clean (110)-oriented RuAl surface, surface Ru atom (bonded to 6 Al and 4 Ru, and to O of the adsorbate; 0.1 Å above the adsorbate-free surface's top heavy atom) beside intact adsorbed SiMe3(OMe), adsorption density 1.00 nm⁻² by r2SCAN+rVV10 (remark: at best metastable, as a reacted form is lower) -> shortest bond length Ru-Al 2.59 Å, longest bond length Ru-Al 2.64 Å, shortest bond length Ru-Ru 2.95 Å, longest bond length Ru-Ru 3.05 Å, bond length Ru-O (to the adsorbate) 2.34 Å